Simulation summary

vdW-DF-cx predicts that iron silicide (FeSi2) (space group #225) (biaxial ε_∥ = +0.5%, (111) plane) has a computed E_gap of 0.00 eV. When unstrained FeSi2 (β, Cmce) is measured, the band gap is 0.87 eV (pseudo-direct, approximate).
DFT-r2SCAN gives Cd7S2Se2Te3 (space group #160) (constrained to the Hg7S2Se2Te3 lattice) a computed E_gap of 0.40 eV.
MS-B86bl predicts that CaIn5O8 (space group F-43m) (at 15 GPa) has a computed E_gap of 0.00 eV.
r²SCAN+SOC predicts that intermetallic Hf2V3Rh (space group #166) (biaxial ε_∥ = +0.5%, (0001) plane) has a computed E_gap of 0.00 eV.